{"compound": "o-HfO₂", "space_group": "Pca2₁", "system": "Y_Hf–C_O pair, charge 0, spin 1/2, on the O site with 4 Hf at a mean 2.18 Å, about C1 symmetry, nucleus: Y with 7 O at 2.16 to 3.00 Å and 1 C at 2.59 Å, part of the defect, 2.59 Å from the atom with the most spin", "method": "hybrid DFT (HSE06)", "remark": "the electron may be partly the host's own", "spin-up minus spin-down electron count in the atom's Voronoi cell [electrons]": 0.026, "local s-channel spin population (PAW-sphere projection) [electrons]": 0.002, "integrated p spin density inside the atomic PAW sphere [electrons]": 0.016, "d contribution to the site's PAW-sphere spin magnetisation [electrons]": 0.021, "f-orbital spin population in the atom's PAW sphere [electrons]": 0.005}
{"compound": "rutile SnO₂", "space_group": "P4₂/mnm", "system": "point defect Ni_Sn, charge -1, spin 3/2, about D2h symmetry, nucleus: Ni with 6 O at 2.00 to 2.03 Å, part of the defect and with the most spin", "method": "hybrid DFT (HSE06)", "remark": "the ground state is unsure", "spin-up minus spin-down electron count in the atom's Voronoi cell [electrons]": 2.209, "local s-channel spin population (PAW-sphere projection) [electrons]": 0.001, "integrated p spin density inside the atomic PAW sphere [electrons]": -0.005, "d contribution to the site's PAW-sphere spin magnetisation [electrons]": 2.190}
{"compound": "HfZrO4", "space_group": "Pc", "system": "Al on Zr's site next to N on O's site, polar orthorhombic phase, Hf and Zr in alternate (001) planes, charge +1, spin 1/2, on the O site with 1 Hf and 2 Zr at a mean 2.11 Å, about C1 symmetry, nucleus: Hf with 7 O at 2.05 to 2.27 Å, 3.06 Å from the atom with the most spin", "method": "r2SCAN on HSE06 geometries", "spin-up minus spin-down electron count in the atom's Voronoi cell [electrons]": 0.009}
{"compound": "cubic Y₂O₃", "system": "V_O–N_O pair, charge 0, spin 1/2, about C1 symmetry, nucleus: Y with 5 O at 2.22 to 2.30 Å, with the most spin", "method": "hybrid DFT (HSE06)", "spin-up minus spin-down electron count in the atom's Voronoi cell [electrons]": 0.236, "local s-channel spin population (PAW-sphere projection) [electrons]": 0.014, "integrated p spin density inside the atomic PAW sphere [electrons]": 0.044, "d contribution to the site's PAW-sphere spin magnetisation [electrons]": 0.045, "f-orbital spin population in the atom's PAW sphere [electrons]": 0.003}
{"compound": "GaN", "system": "Mn_Ga–Be_Ga pair, charge +1, spin 1, about Cs symmetry, nucleus: Mn with 4 N at 1.72 to 1.84 Å, part of the defect and with the most spin", "method": "r2SCAN on HSE06 geometries", "spin-up minus spin-down electron count in the atom's Voronoi cell [electrons]": 1.952}
{"compound": "C", "space_group": "Fd-3m", "system": "point defect Pt_C, charge -1, spin 3/2, about Td symmetry, nucleus: Pt with 4 C at 1.88 Å, part of the defect and with the most spin", "method": "hybrid DFT (HSE06)", "spin-up minus spin-down electron count in the atom's Voronoi cell [electrons]": 0.908, "local s-channel spin population (PAW-sphere projection) [electrons]": -0.007, "integrated p spin density inside the atomic PAW sphere [electrons]": 0.144, "d contribution to the site's PAW-sphere spin magnetisation [electrons]": 0.566}
{"compound": "alpha-Al2O3", "space_group": "R-3c", "system": "C on Al's site next to Hf on Al's site, charge +1, spin 1/2, about C3 symmetry, nucleus: C with 3 O at 1.39 Å, part of the defect and with the most spin", "method": "r2SCAN on HSE06 geometries", "remark": "this charge is never the stable one", "spin-up minus spin-down electron count in the atom's Voronoi cell [electrons]": 0.689}
{"compound": "A-La₂O₃", "system": "Ge_La–F_O pair, charge +1, spin 1/2, on the O site with 6 La at a mean 2.73 Å, about Cs symmetry, nucleus: La with 7 O at 2.34 to 2.69 Å, 3.47 Å from the atom with the most spin, mean of 2 alike", "method": "hybrid DFT (HSE06)", "remark": "this charge is never the stable one", "spin-up minus spin-down electron count in the atom's Voronoi cell [electrons]": 0.005, "d contribution to the site's PAW-sphere spin magnetisation [electrons]": 0.002, "f-orbital spin population in the atom's PAW sphere [electrons]": 0.001}
{"compound": "zinc-blende GaP", "space_group": "F-43m", "system": "O on P's site next to Si on Ga's site, charge +1, spin 1/2, about Cs symmetry, nucleus: Ga with 4 P at 2.36 to 2.38 Å, 3.8 Å from the atom with the most spin, mean of 2 alike", "method": "hybrid DFT (HSE06)", "remark": "this charge is never the stable one", "spin-up minus spin-down electron count in the atom's Voronoi cell [electrons]": 0.013, "local s-channel spin population (PAW-sphere projection) [electrons]": 0.003, "integrated p spin density inside the atomic PAW sphere [electrons]": 0.005, "d contribution to the site's PAW-sphere spin magnetisation [electrons]": 0.003}
{"compound": "diamond cubic Si", "space_group": "Fd-3m", "system": "B on Si's site next to Te on Si's site, charge 0, spin 1/2, about Cs symmetry, nucleus: Si with 4 Si at 2.36 Å, 5.8 Å from the atom with the most spin, mean of 2 alike", "method": "hybrid DFT (HSE06)", "remark": "the cell is far too small for this state; sensitive to the k-mesh", "spin-up minus spin-down electron count in the atom's Voronoi cell [electrons]": 0.006, "local s-channel spin population (PAW-sphere projection) [electrons]": 0.002, "integrated p spin density inside the atomic PAW sphere [electrons]": 0.001}
{"compound": "hexagonal BN", "system": "V_B–C_N pair, at the measured lattice, charge -1, spin 1/2, about C1 symmetry, nucleus: C with 2 B at 1.56 to 1.69 Å and 1 N at 1.59 Å, part of the defect and with the most spin", "method": "r2SCAN on HSE06 geometries", "remark": "a lower, rearranged state exists", "spin-up minus spin-down electron count in the atom's Voronoi cell [electrons]": 0.613}
{"compound": "ZrSiO4", "space_group": "I41/amd", "system": "Al on Si's site next to Y on Zr's site, charge -1, spin 1/2, about Cs symmetry, nucleus: Al with 4 O at 1.70 to 1.80 Å, part of the defect, 1.8 Å from the atom with the most spin", "method": "PBEsol on HSE06 geometries", "spin-up minus spin-down electron count in the atom's Voronoi cell [electrons]": -0.005}